bare (111)-oriented copper surface, Hf atom (bonded to 4 I, and to 4 Cu of the surface) of intact adsorbed HfI4, coverage 1.14 × 10¹⁴ cm⁻² by r²SCAN+rVV10 → shortest bond length Hf-I 2.83 Å, longest bond length Hf-I 2.91 Å, shortest bond length Hf-Cu (to the surface) 2.39 Å, longest bond length Hf-Cu (to the surface) 3.24 Å, height above the adsorbate-free surface's top heavy atom 2.1 Å
amorphous Si3N4 with NH2 and NH surface densities of 4.3 and 4.3 nm⁻², respectively, Hf atom (in HfI3; bonded to 3 I, and to 3 N of the surface) of reacted HfI4 (split into HfI3 (on N) and I (on Si)), coverage 0.86 × 10¹⁴ cm⁻² by r²SCAN+rVV10 (remark: one small patch, and a learned potential made the glass; the surface is metastable, as it has a lower form; other products may be lower) → shortest bond length Hf-I 2.81 Å, longest bond length Hf-I 2.92 Å, shortest bond length Hf-N (to the surface) 2.06 Å, longest bond length Hf-N (to the surface) 2.47 Å, height above the adsorbate-free surface's top heavy atom 0.5 Å